First-principles data

| Formula | Symmetry | System | Theory | Remark | Result |
|---|---|---|---|---|---|
| Pt5InGe | P4/mmm | - | LDA | - | formation energy -0.40 eV per atom |
| Nb3 Ta5 | P4/mmm | +0.75% equibiaxial strain in (001) | r2SCAN | doubtful | energy relative to the unstrained cell 1.634 meV/atom |
| Rb1 S2 Yb1 | P63/mmc | - | HSE06 | 4f levels left out | theoretical band gap 3.35 eV |
| ScPS2Se2 | P1 | - | PBEsol | - | transverse speed of sound in a polycrystal 2.104 km/s; elastic Debye temperature 242.1 K |
| Li3SbS3 | R-3 | - | WC | - | theoretical band gap 1.95 eV |
| Ta2TiVC3 | Cm | - | PBEsol | - | reflectance at 589 nm 53.13 %; refractive index at 589 nm 3.734; extinction coefficient at 589 nm 3.075; refractive index at 193 nm 1.925; extinction coefficient at 193 nm 2.292 |
| Bi4 S1 Te2 | R-3m | - | LDA | - | elastic constant C44 37.13 GPa; Poisson's ratio (Hill average) 0.269 |
| Cs2U2O7 | C2/m | +2.25% biaxial strain in the (001) plane, other dimensions held | LDA | - | theoretical smallest direct gap 1.576 eV |
| Pd3 Si4 Y2 Zn1 | P-4m2 | -2% equibiaxial strain in (001) | OFR2 | doubtful | energy relative to the unstrained cell 2.013 meV/atom |
| Se4 Sn2 Te2 Zr1 | P-3m1 | - | PET-MAD-S 1.6 (machine-learned potential) | doubtful: it includes the strain energy of another functional's geometry | formation energy -0.67 eV per atom |
| Al8 As5 P1 Sb2 | R3m | - | r2SCANh | - | theoretical smallest direct gap 1.651 eV |
| Mg1 S5 Se1 Zn5 | P3m1 | - | SevenNet-l3i5 (machine-learned potential) | - | bulk modulus 65 GPa |
| Ca1 Ga2 Li2 Y1 | P-3m1 | - | r2SCAN+SOC | doubtful: it includes the strain energy of another functional's geometry | formation energy -0.39 eV per atom |
| Cu1 Sc6 Se1 Te1 | P-6 | - | LDA | - | density of states within about 0.4 eV of the Fermi level 1.168 states/eV per atom |
| Au6 Hf1 Mn1 | C2/m | - | r2SCAN | - | density of states within about 0.2 eV of the Fermi level 0.340 states/eV per atom; spin polarisation near the Fermi level -8.86 %; largest spin moment on one atom 4.448 μB |
| GaAlP2 | R3m | on the lattice of GaAlAs2 | revTPSS | - | mean electron effective mass 0.11 electron masses |
| F3 H1 Li4 | Pm-3m | - | r2SCAN | - | formation energy -2.53 eV per atom |
| Na2ScTiO4 | P2/m | +2.4% biaxial strain in the (001) plane | MACE-MPA-0 (machine-learned potential) | - | volume 11.9 Å³ per atom |
| Mg1 P2 Pb1 | I-42d | ε_[001] = +1.6%, uniaxial | GAM | - | theoretical smallest direct gap 0.629 eV |
| Nb2 Pd1 Se4 | C2/m | - | r2SCAN | - | volume 20.1 Å³ per atom |
| BaCrSe3 | Pm-3m | - | r2SCAN+SOC | not the ground state | theoretical band gap 0.00 eV |
| C2 Ga1 W3 | P63/mmc | - | LDA | - | density of states within about 0.4 eV of the Fermi level 0.582 states/eV per atom |
| Mn2 Ni3 Pt2 Ru3 | P4/mmm | - | r2SCAN | doubtful | formation energy -0.06 eV per atom |
| Ta4RhSi | I422 | - | HSE06 | - | formation energy -0.56 eV per atom |